1. clean RuO2(110) surface, ordered monolayer of the amine C18H39N (R-NH2 → RNH2*, R = octadecyl), 2.55 molecules per square nanometre, with 1 in the computational cell: optB88-vdW on rev-vdW-DF2 geometries (remark: not checked against measurements; r2SCAN+rVV10's magnetism here may be an artefact; noisy by about 0.05 eV) bare-substrate work function 5.75 eV
2. bare Ag(111), ordered monolayer of the thiol C11H24OS (R-SH → RS* + ½ H2, R = 11-hydroxyundecyl), 3.97 molecules per nm², 2 per cell: r²SCAN+rVV10 on rev-vdW-DF2 geometries (remark: not checked against measurements) bare-substrate work function 4.55 eV
3. unmodified iridium (111), ordered monolayer of the carboxylic acid C3H6O2 (R-COOH → RCOO* + ½ H2, R = ethyl), 4.49 molecules per square nanometre, with 2 in the computational cell: rev-vdW-DF2 (remark: not checked against measurements) bare-substrate work function 5.79 eV
4. bare CoSi2(111), ending in a Si-Co-Si trilayer, ordered monolayer of the carboxylic acid C5H10O2 (R-COOH → RCOO* + ½ H2, R = butyl), 4.1 molecules per nm², 2 per cell: optB88-vdW on rev-vdW-DF2 geometries (remark: not checked against measurements; noisy by about 0.05 eV) bare-substrate work function 5.31 eV
5. unmodified palladium (111), ordered monolayer of the amine C10H6F17N (R-NH2 → RNH2*, R = 1H,1H,2H,2H-perfluorodecyl), 3.05 molecules per square nanometre, with 1 in the computational cell: optB88-vdW on rev-vdW-DF2 geometries (remark: not checked against measurements; r2SCAN+rVV10's magnetism here may be an artefact; noisy by about 0.05 eV) bare-substrate work function 5.59 eV
6. pristine Ta-terminated θ-TaN (0001) surface, ordered monolayer of the carboxylic acid C13H26O2 (R-COOH → RCOO* + ½ H2, R = dodecyl), 4.48 molecules per square nanometre, with 1 in the computational cell: rev-vdW-DF2 (remark: not checked against measurements) bare-substrate work function 5.32 eV
7. clean TiN(100) surface, ordered monolayer of the thiol C12H23F3S (R-SH → RS* + ½ H2, R = 12,12,12-trifluorododecyl), 4.48 molecules per square nanometre, with 2 in the computational cell: optB88-vdW on rev-vdW-DF2 geometries (remark: not checked against measurements; noisy by about 0.05 eV) bare-substrate work function 3.18 eV